[PBEsol ΔSCF on r2SCAN+rVV10 geometries] (101) surface of α-cristobalite SiO2 with a single-silanol density of 4.9 nm⁻², O atom (in a molecule with no bond to the surface; bonded to C and Si; one of 2 alike) of intact adsorbed (3-aminopropyl)triethoxysilane, adsorbate coverage of 0.61 per nm² (remark: not checked against measurements): core-level O 1s binding-energy shift (relative to O bonded to C and Si in gaseous APTES) = 0.11 eV
[PBEsol ΔSCF on HSE06 geometries] amorphous Al2O3 film on amorphous In3GaZn2O8, O atom (bonded to 1 Zn at 1.88 Å, 1 Ga at 1.92 Å and 1 In at 2.05 Å; 1.7 Å from the defect's centre; 5.9 Å into the amorphous In3GaZn2O8 from the interface) at an O vacancy (charge +2; 6.8 Å into the amorphous In3GaZn2O8 from the interface) in a stack (remark: atoms' shifts narrowly missed their lab check; one small model of the interface; includes a wider rearrangement of the stack; an unsure alignment): O 1s BE shift vs. the same atom without the defect = -0.28 eV, initial-state component of the O 1s CLS vs. the same atom in the defect-free cell = -0.23 eV, core-hole screening contribution to the O 1s shift with respect to the same atom in the absence of the defect = -0.05 eV